Calculated properties

r²SCAN molecular dynamics run on low-cristobalite SiO2(101) carrying 4.9 non-geminal silanols per nm², one impact of a neutral 25 eV Ar atom, incident along the normal, aimed at a point 0.1 Å from the highest Si atom, on a line that passes 0.87 Å from O at the top and 1.68 Å from H 0.1 Å above the top, slab at 0 K (remark: the total energy wasn't well conserved; one trajectory, not a mean) finished: maximum recoil energy of any Si target atom = 1.90 eV, maximum recoil energy of any O target atom = 9.69 eV, maximum recoil energy of any H target atom = 0.78 eV
HSE06 run on corundum (Al2O3), Hf–Y complex (HfAl–YAl), charge 0, spin 1/2, about C3 symmetry, nucleus: Hf with 6 O at 2.04 to 2.14 Å, part of the defect and with the most spin (remark: hardly checked against measurements for such a metal; the orbital term is left out, and may be large; the isotropic part lacks core polarization) finished: ¹⁷⁷Hf HFC principal value A_ii (lowest in magnitude) = 25.0 MHz, intermediate-magnitude principal value of the ¹⁷⁷Hf hyperfine tensor = 25.0 MHz, ¹⁷⁷Hf HFC principal value A_ii (greatest in magnitude) = 49.6 MHz
r²SCAN+rVV10 run on O/c-TaN(100) (cubic phase) with 10.4 O atoms nm⁻² adsorbed on the originally clean surface, removal of one surface atom as TaO2(g), cell area 0.77 nm² (remark: not checked against measurements; a lower structure may exist; a rebuilt layer, which a real surface needn't reach; an upper bound; r2SCAN+rVV10's magnetism here may be an artefact; the slab may be too thin; the starting surface has a lower form) finished: lowest removal energy found among the sites, with any ligands supplied by the surface = 9.37 eV
RPBE run on phosphorus at the coincidence-lattice interface between Mo(110) and the N-terminated (000-1) face of wurtzite-structure AlN, 0.84 nm² of interface per solute atom, surface cell ratio 6:5, relative rotation 19.5°, residual AlN strain 1.4% / -0.6% (remark: the same calculation in r2SCAN missed its lab check; an idealized interface, with no sites tried inside the AlN; includes a transfer of charge that parted faces wouldn't have) finished: Rice-Wang change in work of separation per solute atom, solute on the AlN fracture surface (negative if embrittling) = -1.81 eV
r²SCAN+rVV10 run on Nb(110) with 0.8 F per nm² on its terrace, etch step *NbF3 + *F → NbF4(g) (the Nb is an adatom, and takes F from the terrace), 1.23 nm² cell (remark: not checked against measurements; the open-shell product is less sure) finished: energy of the desorbed gaseous product relative to its adsorbed state = 3.81 eV
binary-encounter-Bethe (BEB) theory on G0W0 levels//ωB97X-D3(BJ) run on gaseous SiCl2(SMe), name: dichloro(methanethiolato)silicon (remark: not checked against measurements) finished: electron impact energy at maximum σ_ion = 65 eV
PBEsol on rescaled r²SCAN geometries run on cubic TaC (Fm-3m), isolated 2.97 nm thick (111) slab, 23 atomic layers thick, Ta-terminated top and bottom, current in the [10-1] direction at 300 K (remark: not checked against measurements) finished: ballistic conductance per width G/W at -0.2 eV relative to the Fermi level = 23.7 G₀/nm, ballistic conductance per width G/W at -0.1 eV relative to the Fermi level = 23.9 G₀/nm, ballistic conductance per width G/W at +0.1 eV relative to the Fermi level = 21.6 G₀/nm, ballistic conductance per width G/W at +0.2 eV relative to the Fermi level = 24.8 G₀/nm
DD-r²SCAN run on zinc-blende GaP (F-43m), Ta on Ga's site, in its lowest form at each charge (remark: not checked against measurements) finished: minimum principal component of the elastic dipole tensor, charge state +1, Fermi level at the valence band maximum (positive for expansion) = 4.1 eV, intermediate principal component of the defect elastic dipole in charge state +1, Fermi energy at the valence-band maximum, positive for a defect that expands the host = 4.1 eV, largest principal elastic dipole component, q = +1, Fermi level referenced to and set at the VBM (positive sign for lattice dilation) = 6.2 eV
r²SCAN+rVV10//rev-vdW-DF2 run on SiH3CH3(ads) → CH3(ads) + SiH3(ads) on the Si-terminated (111) surface of NiSi2 at a PF3 precoverage of 1.7 nm⁻², A = 1.15 nm² (remark: the same calculation in rev-vdW-DF2 missed its lab check on clean surfaces' barriers) finished: intrinsic activation energy of the surface step, from the adsorbed reactant = 1.61 eV, transition-state energy relative to the gas-phase reactant = 1.30 eV
r2SCAN run on WS2, recoiling W atom, 2H polytype, bonded to 6 S, 150-atom cell at 0 K, at r2SCAN+rVV10's lattice, kicked about 3° off the line of one of its bonds, towards that neighbour, 3° from pointing at a bonded neighbour, 130° from the c axis, on a line that passes 0.1 Å from the S atom 2.4 Å ahead, one trajectory after a recoil of 27.1 eV (remark: not checked against measurements) finished: stored energy of the relaxed damage = 14.67 eV
HSE06-D3(BJ)//r²SCAN+rVV10 run on H-covered Ge(001)-2×1, reaction GeH2(g) + H* → GeH3* (insertion in a surface bond) at a surface Sn atom next to Ge, 2.56 nm² cell (remark: not checked against measurements) finished: reactant adsorption energy (negative if bound) = -1.13 eV, reaction energy ΔE, separated reactants → product = -2.52 eV
LDA on r²SCAN+rVV10 geometries run on short-circuited Ir(111)/Hf0.5Zr0.5O2(111)/Ir(111) capacitor with the film in the ferroelectric Pca2_1 phase, 6 cation planes thick, ordered alloy, fcc Ir strained to fit the film, abrupt single-domain model, polarization counted from cubic fluorite, with 1 O removed for each outermost cation at its top interface (remark: not checked against measurements) finished: ferroelectric modulation of the two-interface mean electron barrier (P↑ minus P↓) = -0.21 eV, energy per unit area for upward polarization relative to downward = 0.48 J m-2